Calculations on a neutral Al vacancy (site 2 of 5) in GaAl₅P₂As₄ (P3m1) (48-atom host supercell) with PBEsol+SOC (remark: doubtful: the moment doesn't fit the electron count, so bands are partly filled on this k-mesh) yield a cell spin magnetic moment of 1.214 Bohr magnetons, a maximum local spin moment of 0.223 Bohr magnetons and a magnitude of the largest atomic orbital magnetic moment of 0.001 Bohr magnetons.